{"compound": "Ga2AlN3", "space_group": "Cmc21", "method": "DFT (r2SCAN)", "mass density [g/cm3]": 5.22, "formation energy ΔEcp relative to the most competing phases [meV/atom]": 1, "E_coh per atom [eV/atom]": 4.92}
{"compound": "YPd2Si2", "space_group": "I4/mmm", "method": "r²SCAN+rVV10", "mass density [g/cm3]": 7.07, "formation energy ΔEcp relative to the most competing phases [meV/atom]": -70, "E_coh per atom [eV/atom]": 5.56, "electronic DOS g(EF) [per eV per atom]": 0.42}
{"compound": "BaPd5Si12", "space_group": "C2/m", "method": "DFT (r2SCAN)", "mass density [g/cm3]": 5.43, "formation energy ΔEcp relative to the most competing phases [meV/atom]": 114, "E_coh per atom [eV/atom]": 4.64, "electronic DOS g(EF) [per eV per atom]": 0.26}
{"compound": "Y3Cu2Ga3", "space_group": "Cmcm", "method": "DFT (r2SCAN)", "mass density [g/cm3]": 6.24, "formation energy ΔEcp relative to the most competing phases [meV/atom]": 17, "E_coh per atom [eV/atom]": 4.19, "electronic DOS g(EF) [per eV per atom]": 0.52}
{"compound": "beta-MoB", "space_group": "Cmcm", "method": "r²SCAN+rVV10", "mass density [g/cm3]": 8.65, "formation energy ΔEcp relative to the most competing phases [meV/atom]": 12, "E_coh per atom [eV/atom]": 6.68, "electronic DOS g(EF) [per eV per atom]": 0.42, "measured": "density 8.4 g/cm³ (β)"}
{"compound": "Ca2FeO4", "space_group": "Cmce", "method": "r²SCAN+U", "mass density [g/cm3]": 3.98, "formation energy ΔEcp relative to the most competing phases [meV/atom]": 1, "electronic DOS g(EF) [per eV per atom]": 0.09}
{"compound": "YPdIn5", "space_group": "P4/mmm", "method": "DFT (r2SCAN)", "mass density [g/cm3]": 7.82, "formation energy ΔEcp relative to the most competing phases [meV/atom]": 9, "E_coh per atom [eV/atom]": 3.40, "electronic DOS g(EF) [per eV per atom]": 0.40}
{"compound": "Bi8In3Nb4MoO28", "space_group": "P1", "method": "DFT (r2SCAN)", "mass density [g/cm3]": 7.67, "formation energy ΔEcp relative to the most competing phases [meV/atom]": 53, "E_coh per atom [eV/atom]": 5.05}
{"compound": "Hf6ON2", "space_group": "P-31m", "method": "DFT (r2SCAN)", "mass density [g/cm3]": 13.46, "formation energy ΔEcp relative to the most competing phases [meV/atom]": 44, "E_coh per atom [eV/atom]": 7.14, "electronic DOS g(EF) [per eV per atom]": 0.65}
{"compound": "Dy5Zn3", "space_group": "I4/mcm", "method": "DFT (r2SCAN)", "mass density [g/cm3]": 8.33, "formation energy ΔEcp relative to the most competing phases [meV/atom]": 47, "electronic DOS g(EF) [per eV per atom]": 0.69}
{"compound": "Ag8In8Te7Se8S", "space_group": "C2", "method": "HSEsol", "mass density [g/cm3]": 5.92, "formation energy ΔEcp relative to the most competing phases [meV/atom]": 14}
{"compound": "Cu2Sb-type Mn2Sb", "method": "DFT (r2SCAN)", "mass density [g/cm3]": 6.80, "formation energy ΔEcp relative to the most competing phases [meV/atom]": -2, "E_coh per atom [eV/atom]": 3.17, "electronic DOS g(EF) [per eV per atom]": 0.53, "measured": "density 7 g/cm³ (tetragonal, 298 K)"}